Computed values

## InP (F-43m) with Si on 3.12% of the In sites (6.1×10²⁰ cm⁻³), periodic array of neutral dopants, at the undoped r2SCAN+rVV10 lattice, no spin-orbit coupling
TASK on r2SCAN geometries results
remark: the same calculation in HSE06 missed its lab check
calculated Eg(charged) − Eg(neutral) for the undoped host with as many extra electrons in jellium: -0.022 eV